[PBE0-D3(BJ)//ωB97X-D3(BJ)] the gas-phase abstraction Sc(Me-amd)Cp2 + H → Sc(CH3NC(CH2)NCH3)Cp2 + H2, Me-amd: N,N'-dimethylacetamidinate (remark: the same calculation in ωB97M-V missed its lab check on transition metals' reaction enthalpies): enthalpy of reaction at 298 K = -27.3 kJ/mol
[CCSD(T)//ωB97X-D3(BJ)] gas-phase ligand exchange between MoOCl4 and In(CH3)3 to form MoO(CH3)Cl3 and In(CH3)2Cl (remark: not checked against measurements): enthalpy of reaction at 298 K = -77.6 kJ/mol
[PBE0-D3(BJ)//ωB97X-D3(BJ)] the gas-phase protolysis SiH(CH3)3 + CH3CH2OH → SiH(CH3)2(OCH2CH3) + CH4: enthalpy of reaction at 298 K = -99.6 kJ/mol
[r²SCAN-D4//ωB97X-D3(BJ)] the gas-phase silylation GeH4 + SiHCl3 → GeH3SiCl3 + H2 (remark: not checked against measurements): enthalpy of reaction at 298 K = -7.2 kJ/mol
[PW6B95-D3(BJ)//ωB97X-D3(BJ)] the gas-phase protolysis Ta(CH3O)2(CH3)Cl2 + CH3OH → Ta(CH3O)3Cl2 + CH4 (remark: the same calculation in ωB97M-V missed its lab check on transition metals' reaction enthalpies): enthalpy of reaction at 298 K = -154.1 kJ/mol
[r²SCAN-D4//ωB97X-D3(BJ)] reaction of B(CH3)3 with CH3OH to form B(CH3)2(OCH3) and CH4 in the gas phase: enthalpy of reaction at 298 K = -145.1 kJ/mol
[PW6B95-D3(BJ)//ωB97X-D3(BJ)] gas-phase ligand exchange between SnCl2 and SiH(CH3)3 to form SnHCl and SiCl(CH3)3 (remark: not checked against measurements): enthalpy of reaction at 298 K = 38.9 kJ/mol
[PBE0-D3(BJ)//ωB97X-D3(BJ)] protolysis of Sn(N(CH3)2)4 by CH3OH in the gas phase, giving Sn(N(CH3)2)3(CH3O) and HN(CH3)2: enthalpy of reaction at 298 K = -25.0 kJ/mol
[r²SCAN-D4//ωB97X-D3(BJ)] protolytic ligand exchange Al(CH3CH(CH3)O)(CH3)2 + N2H4 → Al(CH3CH(CH3)O)(NH2NH)(CH3) + CH4 in the gas phase: enthalpy of reaction at 298 K = -100.9 kJ/mol
[ωB97M-V//ωB97X-D3(BJ)] TaI5 + GeH2 → Ta(GeH2I)I4 (insertion, gas phase) (remark: this method missed its lab check on transition metals' reaction enthalpies; the bond is only partly broken in the product): enthalpy of reaction at 298 K = -181.8 kJ/mol, Gibbs free energy of reaction at 100 °C and 1 bar = -120.4 kJ/mol, Gibbs free energy of reaction at 200 °C and 1 bar = -103.6 kJ/mol, Gibbs free energy of reaction at 300 °C and 1 bar = -87.0 kJ/mol, Gibbs free energy of reaction at 400 °C and 1 bar = -70.4 kJ/mol
[ωB97M-V//ωB97X-D3(BJ)] the gas-phase protolysis ReCl5 + H2O2 → Re(OOH)Cl4 + HCl (remark: this method missed its lab check on transition metals' reaction enthalpies; strong spin-orbit coupling is left out): enthalpy of reaction at 298 K = -19.3 kJ/mol, Gibbs free energy of reaction at 100 °C and 1 bar = -14.1 kJ/mol, Gibbs free energy of reaction at 200 °C and 1 bar = -12.8 kJ/mol, Gibbs free energy of reaction at 300 °C and 1 bar = -11.6 kJ/mol, Gibbs free energy of reaction at 400 °C and 1 bar = -10.6 kJ/mol
[CCSD(T)//ωB97X-D3(BJ)] vapor-phase conversion of Pt(CH3)2(CO)2 into PtH(CH3)2(OH)(CO)2 via H2O oxidative addition (remark: the same calculation in ωB97M-V missed its lab check on transition metals' reaction enthalpies; the path may end in a higher isomer of the product): enthalpy of reaction at 298 K = 126.2 kJ/mol
[r²SCAN-D4//ωB97X-D3(BJ)] gas-phase protolysis Ni(CH2CHCH2)Cp + H2O2 → Ni(OOH)Cp + CH3CHCH2 (remark: the same calculation in ωB97M-V missed its lab check on transition metals' reaction enthalpies): enthalpy of reaction at 298 K = 31.4 kJ/mol
[PW6B95-D3(BJ)//ωB97X-D3(BJ)] the gas-phase ligand exchange SnHCl + BH3 → SnH2 + BH2Cl (remark: not checked against measurements): enthalpy of reaction at 298 K = 37.8 kJ/mol
[PBE0-D3(BJ)//ωB97X-D3(BJ)] gas-phase ligand exchange Ir(Me-amd)(CO)2 + Al(CH3)3 → Ir(CH3)(CO)2 + Al(Me-amd)(CH3)2, Me-amd: N,N'-dimethylacetamidinate (remark: not checked against measurements): enthalpy of reaction at 298 K = 29.1 kJ/mol
[CCSD(T)//ωB97X-D3(BJ)] the gas-phase protolysis TiCl4 + CH3SH → Ti(CH3S)Cl3 + HCl (remark: the same calculation in ωB97M-V missed its lab check on transition metals' reaction enthalpies): enthalpy of reaction at 298 K = 39.2 kJ/mol
[PW6B95-D3(BJ)//ωB97X-D3(BJ)] reaction of SnCl2F2 with HF to form SnClF3 and HCl in the gas phase: enthalpy of reaction at 298 K = 35.9 kJ/mol
[PW6B95-D3(BJ)//ωB97X-D3(BJ)] vapor-phase conversion of Mo(CH2CHCHCH2)2 into Mo(CH2CHCHCH2)2(SiH3)2 via Si2H6 oxidative addition (remark: the same calculation in ωB97M-V missed its lab check on transition metals' reaction enthalpies; a species has a lower, rearranged form; the bond is only partly broken in the product): enthalpy of reaction at 298 K = -167.1 kJ/mol
[PW6B95-D3(BJ)//ωB97X-D3(BJ)] the gas-phase protolysis WH2(CH3)4 + H2 → WH3(CH3)3 + CH4 (remark: the same calculation in ωB97M-V missed its lab check on transition metals' reaction enthalpies): enthalpy of reaction at 298 K = -73.7 kJ/mol
[r²SCAN-D4//ωB97X-D3(BJ)] the gas-phase ligand exchange TaBr5 + SiH2I2 → TaBr4I + SiH2BrI (remark: not checked against measurements): enthalpy of reaction at 298 K = 3.1 kJ/mol
[CCSD(T)//ωB97X-D3(BJ)] RuOF4 + SiCl2 → RuO(SiCl2F)F3 (insertion, gas phase) (remark: the same calculation in ωB97M-V missed its lab check on transition metals' reaction enthalpies; a species has a lower, rearranged form): enthalpy of reaction at 298 K = -375.9 kJ/mol
[ωB97M-V//ωB97X-D3(BJ)] reaction of GeH3NH2 with NH3 to form GeH2(NH2)2 and H2 in the gas phase: enthalpy of reaction at 298 K = -3.6 kJ/mol, Gibbs free energy of reaction at 100 °C and 1 bar = 7.3 kJ/mol, Gibbs free energy of reaction at 200 °C and 1 bar = 9.6 kJ/mol, Gibbs free energy of reaction at 300 °C and 1 bar = 11.5 kJ/mol, Gibbs free energy of reaction at 400 °C and 1 bar = 13.2 kJ/mol
[ωB97M-V//ωB97X-D3(BJ)] gas-phase oxidative addition NbHCp2 + H2O → NbH2Cp2(OH) (remark: this method missed its lab check on transition metals' reaction enthalpies): enthalpy of reaction at 298 K = -72.3 kJ/mol, Gibbs free energy of reaction at 100 °C and 1 bar = -8.9 kJ/mol, Gibbs free energy of reaction at 200 °C and 1 bar = 7.9 kJ/mol, Gibbs free energy of reaction at 300 °C and 1 bar = 24.6 kJ/mol, Gibbs free energy of reaction at 400 °C and 1 bar = 41.0 kJ/mol
[ωB97M-V//ωB97X-D3(BJ)] gas-phase MoO2I2 + (CH3)2NNH2 ⟶ MoO2(CH3N(CH3)NH)I + HI (remark: this method missed its lab check on transition metals' reaction enthalpies): enthalpy of reaction at 298 K = -14.0 kJ/mol, Gibbs free energy of reaction at 100 °C and 1 bar = -1.8 kJ/mol, Gibbs free energy of reaction at 200 °C and 1 bar = 1.4 kJ/mol, Gibbs free energy of reaction at 300 °C and 1 bar = 4.3 kJ/mol, Gibbs free energy of reaction at 400 °C and 1 bar = 7.2 kJ/mol
[PW6B95-D3(BJ)//ωB97X-D3(BJ)] the gas-phase ligand exchange Co(acac)2 + Si2H6 → CoH(acac) + CH3C(O)CHC(CH3)OSiH2SiH3, acac: acetylacetonate (remark: not checked against measurements): enthalpy of reaction at 298 K = 155.6 kJ/mol
[PW6B95-D3(BJ)//ωB97X-D3(BJ)] gas-phase abstraction Mo((CH3)3CN)2(N(CH3)2)2 + OH → Mo((CH3)3CN)2(CH3NCH2)(N(CH3)2) + H2O (remark: the same calculation in ωB97M-V missed its lab check on transition metals' reaction enthalpies): enthalpy of reaction at 298 K = -126.9 kJ/mol
[ωB97M-V//ωB97X-D3(BJ)] gas-phase abstraction Rh(EtCp)(chd) + CH3 → Rh(cyclo[CH2CHCHCHCHCH])(EtCp) + CH4, chd: 1,3-cyclohexadiene (remark: this method missed its lab check on transition metals' reaction enthalpies): enthalpy of reaction at 298 K = -101.7 kJ/mol, Gibbs free energy of reaction at 100 °C and 1 bar = -102.5 kJ/mol, Gibbs free energy of reaction at 200 °C and 1 bar = -102.5 kJ/mol, Gibbs free energy of reaction at 300 °C and 1 bar = -102.3 kJ/mol, Gibbs free energy of reaction at 400 °C and 1 bar = -102.0 kJ/mol
[PW6B95-D3(BJ)//ωB97X-D3(BJ)] the gas-phase oxidative addition MoHCp(CO)2 + CH3CH2I → MoH(C2H5)CpI(CO)2 (remark: the same calculation in ωB97M-V missed its lab check on transition metals' reaction enthalpies): enthalpy of reaction at 298 K = -132.7 kJ/mol
[ωB97M-V//ωB97X-D3(BJ)] gas-phase reaction Mo(MeCp)(CO)(NO) + Si(OH)3(Si(OH)3) → Mo(Si(OH)3)2(MeCp)(CO)(NO), second reactant: a molecular model of an oxygen vacancy, which is an Si-Si bond; surface modeled: silica (remark: not checked against measurements): enthalpy of reaction at 298 K = -209.5 kJ/mol, Gibbs free energy of reaction at 100 °C and 1 bar = -121.9 kJ/mol, Gibbs free energy of reaction at 200 °C and 1 bar = -98.4 kJ/mol, Gibbs free energy of reaction at 300 °C and 1 bar = -75.0 kJ/mol, Gibbs free energy of reaction at 400 °C and 1 bar = -51.7 kJ/mol
[PBE0-D3(BJ)//ωB97X-D3(BJ)] gas-phase Ir(C2H4)(acac) + CH4 oxidative addition yielding IrH(C2H4)(acac)(CH3), acac: acetylacetonate (remark: the same calculation in ωB97M-V missed its lab check on transition metals' reaction enthalpies): enthalpy of reaction at 298 K = -96.3 kJ/mol
[r²SCAN-D4//ωB97X-D3(BJ)] gas-phase abstraction Nb((CH3)3CN)(N(CH3)2)3 + CH3 → Nb(CH3C(CH2)(CH3)N)(N(CH3)2)3 + CH4 (remark: the same calculation in ωB97M-V missed its lab check on transition metals' reaction enthalpies): enthalpy of reaction at 298 K = -10.3 kJ/mol
[ωB97M-V//ωB97X-D3(BJ)] gas-phase ligand exchange Ru(MeCp)2 + AlCl3 → Ru(MeCp)Cl + Al(MeCp)Cl2 (remark: not checked against measurements): enthalpy of reaction at 298 K = 241.1 kJ/mol, Gibbs free energy of reaction at 100 °C and 1 bar = 224.1 kJ/mol, Gibbs free energy of reaction at 200 °C and 1 bar = 220.3 kJ/mol, Gibbs free energy of reaction at 300 °C and 1 bar = 216.5 kJ/mol, Gibbs free energy of reaction at 400 °C and 1 bar = 212.9 kJ/mol